Calculated properties

When a thin film exposing the (110) face of LaAgCu (thickness ≈ 8 Å, indices referred to the ordered cell, Sc substituted for the outermost La) is calculated with r²SCAN, the work function Φ is 3.01 eV. We ran PBEsol on a neutral zinc monovacancy (site 6 of 6) in HgZn3S4 (space group No. 160) (48-atom host supercell, chemical potentials taken from the elemental phases) and found that its ΔEf is 3.65 eV.